Crystal & Space group & System & Method & Remark & Result \\
\hline
gaseous Co(SiCl3)(CO)4 & - & name: tetracarbonyl(trichlorosilyl)cobalt & G0W0@ωB97X-D3(BJ)//ωB97X-D3(BJ) & not checked against measurements & BE of occupied level 1 (levels counted from the highest, degeneracies grouped) 9.1 eV; BE of occupied level 2 (levels counted from the highest, degeneracies grouped) 10.3 eV; BE of occupied level 3 (levels counted from the highest, degeneracies grouped) 11.0 eV; BE of occupied level 4 (levels counted from the highest, degeneracies grouped) 11.2 eV; BE of occupied level 5 (levels counted from the highest, degeneracies grouped) 11.6 eV; BE of occupied level 6 (levels counted from the highest, degeneracies grouped) 12.6 eV \\
bare (010) face of beta-Ga₂O₃ & - & Si atom (in C3H9Si; bonded to 3 C, and to O of the surface) of reacted SiHMe3 (split into C3H9Si (on O) and H (on Ga)), coverage 0.73 × 10¹⁴ cm⁻² & PBEsol ΔSCF on r²SCAN+rVV10 geometries & not checked against measurements; the surface is metastable, as it has a lower form; other products may be lower & core-level Si 2p3/2 binding-energy shift (relative to Si bonded to H and 3 C in gaseous SiHMe3) 0.52 eV \\
Si(001)-2×1 with adsorbed H on all spectator sites & - & band of the antisymmetric Si-C stretch of C bonded to four Si (mixed with the rock of SiH3 bonded to C; the higher in wavenumber of 2 such; 2 modes per cell) at the reacting site after the step Si2H6(g) → SiH3* + SiH3* (at the two atoms of one dimer (bare Si and bare C)), lateral cell size 2.4 nm² & rev-vdW-DF2 & the product may have lower forms & intensity-weighted band centre (harmonic) 693 1/cm \\
amorphous indium zinc oxide with an atomic In:Zn ratio of 5:1 & - & O atom (bonded to 3 In and 1 Zn; 2.42 Å from the defect) at an O vacancy holding two H (charge +2; as one H on metal and a hydroxyl; the missing O was bonded to 3 In; nearest metals In at 1.9 Å, In at 2.2 Å, In at 2.7 Å, In at 3.1 Å and In at 3.3 Å) & LAK on r²SCAN geometries & such values missed their lab check; a learned potential made the glass & ¹⁷O quadrupole coupling constant (C_Q) 3.41 MHz \\
the reaction CH4* → CH3* + H* on Si/Ti-terminated Ti5Si3(0001) & - & - & harmonic transition-state theory on RPBE//rev-vdW-DF2 & the program warned about an electronic state & log₁₀(k_−1/s⁻¹), reverse step, per site with θ = 1 for each reacting adsorbate, T = 300 °C -5.9; log10 of the reaction probability per gas-surface collision at 300 °C -10.0 \\
bare Si0.5Ge0.5(100), with buckled dimers (p(2×2)) & - & surface Si atom (bonded to Si and 2 Ge, and to C of the adsorbate; 0.5 Å below the adsorbate-free surface's top heavy atom) beside intact adsorbed C2H4, coverage 0.82 per nm² & PBEsol ΔSCF on r²SCAN+rVV10 geometries & one random arrangement of the alloy & Si 2p3/2 core ionization energy (relative to the vacuum level of the surface with no adsorbate, calibrated using one experimental peak) 104.08 eV; Si 2p3/2 core-level shift with respect to the substrate line -0.21 eV \\
adsorbate-free bixbyite In₂O₃(111) & - & etch step *OH + *OH → *O + H2O(g) (H2O forming from OH and a neighbouring OH; once the site has reacted with 2 HF), periodic slab with a lateral area of 1.78 nm² & transition-state theory on RPBE//r²SCAN+rVV10 & not checked against measurements; the initial surface may have a lower form; the products lie above the transition state & common logarithm of the barrier-crossing rate coefficient in s⁻¹ at 25 °C -9.1; common logarithm of the barrier-crossing rate coefficient in s⁻¹ at 250 °C 0.4; common logarithm of the barrier-crossing rate coefficient in s⁻¹ at 600 °C 5.4 \\
α-cristobalite SiO2(101) with 4.9 single silanols per nm² & - & etch step (*O)ZrF3 + H2O(g) → *OH + ZrF3(OH)(g) (H2O breaking the last Zr-O back bond; once the site has reacted with 2 HF; Zr in place of the reacting Si atom; the site also has a dative bond to *OH), 1.63 nm² cell & RPBE//r²SCAN+rVV10 & r2SCAN+rVV10 missed its lab check on barriers; in some methods the barrier is that of a needless saddle; the saddle may be that of another motion & TS energy relative to isolated reactants 1.21 eV; reverse barrier (from the adsorbed state) 1.68 eV; effective barrier (largest energy rise from an earlier to a later state along the pathway, including desorption) 1.41 eV \\
monoclinic ZrO₂ & P2₁/c & interstitial argon atom & r²SCAN & this charge state isn't settled & nearest-neighbor Ar-Zr distance (charge state +4) 2.56 Å \\
amorphous In-Zn oxide (In:Zn = 2:1) & - & Zn atom (bonded to 4 O; 2.03 Å from the defect) at an O vacancy (charge +2; the missing O was bonded to 2 In and 2 Zn; nearest metals Zn at 2.0 Å, In at 2.2 Å, Zn at 2.3 Å, In at 2.4 Å and In at 3.6 Å) & LAK on r²SCAN geometries & such values missed their lab check; a learned potential made the glass; includes a lasting rearrangement of the glass & C_Q (e²qQ/h) of ⁶⁷Zn 46.5 MHz \\
hydroxylated m-HfO₂(001) at a bridging OH coverage of 7.6 nm⁻² & - & Al atom (in AlCl2; bonded to 2 Cl, and to 3 O of the surface) of reacted AlCl3 (split into AlCl2 (on Hf and O) and Cl (on Hf)), coverage 0.95 × 10¹⁴ cm⁻² & r²SCAN on r²SCAN+rVV10 geometries & other products may be lower & Q_Bader of Al (ground state) 2.46 e; final-state partial charge on Al from Bader analysis, including the charge of the core hole 2.78 e; change in adsorbate Bader electron population from the ground state to the core-hole state (overestimates electron transfer) 0.32 \\
substitutional N on the O site near the interface of SiO₂ on the polar faces of Al₀.₂₅Ga₀.₇₅N & - & interface 2: N-polar Al₀.₂₅Ga₀.₇₅N (000-1) vs. amorphous SiO₂, site 2.1 Å inside the SiO₂, bonded to 1 Ga + 1 Si & HISS & one site in one model; the same calculation in HSE06 missed its lab check & effective electron correlation energy, U_eff, of the defect in charge state +1 0.64 eV; effective electron correlation energy, U_eff, of the defect in charge state 0 0.70 eV \\